DFT results

At the r2SCAN+rVV10 with HSE06 band edges level, GeI2 on WSe2 shows a conduction band offset Ec(GeI₂) − Ec(WSe₂) of -0.0726 eV. According to r2SCAN+rVV10 with HSE06 band edges, a cuprite Cu₂O(110)/cubic CsBr(110) junction, coincidence cell 2 has a valence band offset Ev(Cu₂O) − Ev(CsBr) of 2.03 eV and a conduction band offset Ec(Cu₂O) − Ec(CsBr) of -1.58 eV. At the r2SCAN+rVV10 with HSE06 band edges level, an orthorhombic ScAlN₂(110) [wurtzite (10-10)]/rhombohedral SrZrN₂(101̄4) junction, coincidence cell 2 shows a valence band offset Ev(ScAlN₂) − Ev(SrZrN₂) of -0.951 eV and a conduction band offset Ec(ScAlN₂) − Ec(SrZrN₂) of 2.11 eV. At the r2SCAN+rVV10 level, tetragonal CoSn₂(100) on top of hexagonal Ru(101̄0), coincidence cell 3 shows a work of separation W_sep of 2.89 J m⁻², a shortest distance across the interface of 2.57 angstrom and a contact potential difference V_CPD of -0.459 eV. At the r2SCAN+rVV10 with HSE06 band edges level, Cmcm YGe(001) on P-3m1 CaCd2Sb2(0001) (remark: this method failed a lab check: a barrier's change between two metals on one substrate) shows an electron Schottky barrier of 0.535 eV and a hole Schottky barrier of 0.0443 eV. At the r2SCAN+rVV10 with HSE06 band edges level, In₂O₃(0001) (corundum structure) covered by Ni(001) shows an electron Schottky barrier of -0.545 eV. According to r2SCAN+rVV10 with HSE06 band edges, a hexagonal NiAs(101̄0) contact on orthorhombic Ba₂ZnAs₂(010) (remark: this method failed a lab check: a barrier's change between two metals on one substrate) has an electron Schottky barrier of 0.898 eV and a hole Schottky barrier of 0.218 eV. Experiment gives the interface of InP with CdS a valence band offset of 0.77 eV (in size, (100) face, crystalline CdS on InP(100), photoemission). At the HSE06 with spin–orbit coupling level, InP/CdS, strained to InP (110) shows a valence band offset Ev(InP) − Ev(CdS) of 0.909 eV, a theoretical bandgap of InP of 1.38 eV and a theoretical bandgap of CdS of 2.09 eV. At the r2SCAN+rVV10 level, cubic GaAs(111)B on top of rhombohedral RbYS₂(0001) shows a work of separation W_sep of 0.600 J m⁻², a shortest distance across the interface of 2.25 angstrom and an interface dipole Δ of 4.79 eV. At the r2SCAN+rVV10 with HSE06 band edges level, an orthorhombic MgTi₂O₅(110)/cubic SrSe(100) junction shows a valence band offset Ev(MgTi₂O₅) − Ev(SrSe) of -2.44 eV and a conduction band offset Ec(MgTi₂O₅) − Ec(SrSe) of -0.931 eV. At the DFT-r2SCAN level, In₃Rh₂Hf₃ in P6̄2m shows a Wad on MgO(001) (r2SCAN) of 0.93 J m⁻² and a W_adh/(2γ_film) on MgO(001) calculated with r²SCAN of 0.29. At the r2SCAN+rVV10 with HSE06 band edges level, Cd(0001) on Al2O3(01−12) (corundum structure) shows an electron Schottky barrier of 3.55 eV.